Computed values

Calculations on an O atom (bonded to 1 In, 1 Ga and 1 Zn; 3.12 Å from the defect) at an O vacancy (charge +2; the missing O was bonded to 1 In, 1 Ga and 1 Zn; nearest metals In at 2.6 Å, Zn at 2.7 Å, Zn at 2.8 Å, Ga at 2.9 Å and In at 3.1 Å) in amorphous InGaZnO₄ quenched at 270 K/ps with r²SCAN (remark: not checked against measurements; a learned potential made the glass; includes a lasting rearrangement of the glass; without the cell's charged background, about 0.2 eV higher per unit of positive charge; with the core hole its sign may differ) yield an initial-state O 1s core-level binding energy shift relative to the O average in the defect-free film of 0.21 eV and an O 1s binding energy shift without final-state effects, relative to the same atom in the absence of the defect of 0.21 eV.